First-principles data

tetragonal HfSiO4 (space group I4_1/amd, #141), H_i-V_O associate, charge -1 by r2SCAN (remark: such values missed their lab check; the frozen core may make Si's shifts 10 to 20% too large) → initial-state Si 2p binding-energy shift from the perfect crystal (one atom 1.8 Å from the defect's centre) -1.10 eV, initial-state Si 2p binding-energy shift from the perfect crystal (one atom 3.1 Å from the defect's centre) -0.23 eV
4H-SiC (space group P6_3mc, #186), O_i-Mg_Si associate, 4H polytype, charge -2, on the Si site with 4 C at 1.88 to 1.89 Å and the C site with 4 Si at 1.88 to 1.90 Å by r2SCAN (remark: such values missed their lab check) → initial-state Si 2p binding-energy shift from the perfect crystal (one atom 3.6 Å from the defect's centre) -0.99 eV, initial-state C 1s binding-energy shift from the perfect crystal (one atom 3.9 Å from the defect's centre) -0.39 eV, initial-state Si 2p binding-energy shift from the perfect crystal (one atom 3.9 Å from the defect's centre) -0.98 eV